Crystal & Symmetry & System & Theory & Remark & Result \\
\hline
Ti2S3 & P-31c & neutral vacancy on the sulfur sublattice, 40-site supercell & r²SCAN & - & density of states within about 0.4 eV of the Fermi level 0.593 states/eV per atom \\
Ba2FeNbO6 & P4/mmm & neutral Fe vacancy, 40-atom cell & r²SCAN+rVV10 & not the ground state & density of states within about 0.4 eV of the Fermi level 0.062 states/eV per atom; spin polarisation near the Fermi level 90.59 %; net spin moment of the cell 12 μB; largest spin moment on one atom 3.572 μB \\
NiAs-type TiSe & - & - & HISS & doubtful: the k-mesh, or the interpolation on it, may be too coarse & density of states within about 0.4 eV of the Fermi level 0.385 states/eV per atom \\
TiNb3Al12 & Im-3m & - & r²SCAN & - & density of states within about 0.4 eV of the Fermi level 0.503 states/eV per atom; energy of mixing from TiAl3 and NbAl3 in the Pm-3m structure 0.111 meV/atom \\
NbNi3Se4 & P-43m & Pt substituting for Ni, 1 in 12 & GGA-PBEsol & - & density of states within about 0.4 eV of the Fermi level 0.842 states/eV per atom; net spin moment of the cell 0.000 μB; largest spin moment on one atom 0.000 μB \\
ordered Si1.5Ge0.5C & Pmn2_1 & neutral silicon antisite on the germanium site, 24-site supercell & r²SCAN & - & density of states within about 0.4 eV of the Fermi level 0.107 states/eV per atom \\
TiIrRhIn & I-4m2 & substitutional tin impurity at the indium site, site fraction 1/8 & GGA-PBEsol & - & density of states within about 0.4 eV of the Fermi level 0.380 states/eV per atom \\
ZrRhAu & I4mm & - & vdW-DF3-opt1 & - & density of states within about 0.4 eV of the Fermi level 0.590 states/eV per atom \\